DFT results

## BaHfAs<sub>2</sub> (R-3m, #166)
r2SCAN meta-GGA results
shear modulus G: 44 GPa
Young's modulus (Y): 108 GPa

## Y<sub>2</sub>RuIr (P4/mmm, #123)
r2SCAN meta-GGA results
shear modulus G: 54 GPa
Young's modulus (Y): 142 GPa

## AgBi8Sc7(BO3)16 (P-1)
r2SCAN meta-GGA results
shear modulus G: 59 GPa
Young's modulus (Y): 156 GPa

## CsMg<sub>6</sub>(BF<sub>4</sub>)F<sub>12</sub> (C2/m, #12)
r2SCAN meta-GGA results
shear modulus G: 19 GPa
Young's modulus (Y): 49 GPa

## Bi<sub>2</sub>Mg<sub>15</sub>Te<sub>12</sub> (R-3, #148)
r²SCAN+rVV10 results
shear modulus G: 12 GPa
Young's modulus (Y): 31 GPa

## magnesium orthotitanate (P2/c, #13)
r2SCAN meta-GGA results
shear modulus G: 79 GPa
Young's modulus (Y): 203 GPa

## Mg11Zn4CrS16 (I4/mmm)
r2SCAN meta-GGA results
shear modulus G: 52 GPa
Young's modulus (Y): 128 GPa

## BiOsSe (P2<sub>1</sub>/c, #14)
r2SCAN meta-GGA results
shear modulus G: 83 GPa
Young's modulus (Y): 206 GPa